DFT results

* Ba₂SrIn₂As₄ (barium strontium indium arsenide) (C2/m, #12), (010) facet, 8.7 Å film: DFT-LDA work function 2.94 eV
* Ca₃Ni₇B₂ (calcium nickel boride) (C2/m, #12), Fe-for-Ni substitution (12-fold site), 1 in 21: N12 (remark: doubtful: it includes the strain energy of another functional's geometry) substitution energy 0.93 eV
* Mn₂LaSiN (Cmcm, #63), (100) facet, 7.6 Å film: GGA-PBEsol (remark: not the ground state) work function 3.62 eV
* RuCoNiAl (I-4m2), neutral Co vacancy, 32-atom cell: PBEsol+DMFT largest lasting moment of a d shell in the paramagnet 0.992 μB, largest instantaneous moment of a d shell 1.657 μB
* Ba-Mg-Cu compound BaMgCu (P4/nmm, #129), (101) facet, 7.8 Å film: GGA-PBEsol calculated band gap 0.00 eV
* LaPdAgAl2 (Cmme), Pb substituting for Al (5-fold site), 1 in 12: GGA-PBEsol density of states within about 0.4 eV of the Fermi level 0.642 states/eV per atom
* orthorhombic Sb2Se3 (Pnma): rev-vdW-DF2 lattice constant a 11.90 Å, lattice constant b 4.019 Å, lattice constant c 11.45 Å, density 5.827 g/cm³, mean distance to the nearest neighbour 2.701 Å, mean spacing of the layers 5.949 Å; vs observed: a = 11.68 Å (300 K, on the paper's own axes), density = 5.81 g/cm³ (orthorhombic, 298 K)
* Fe₆HfGe₄Si₂ (P6/mmm, #191), Co-for-Fe substitution, 1 in 18: GGA-PBEsol (remark: doubtful) lattice constant a 4.908 Å, lattice constant c 7.821 Å, mean distance from the doped site to its 10 nearest neighbours 2.457 Å, change in volume per atom -0.100 %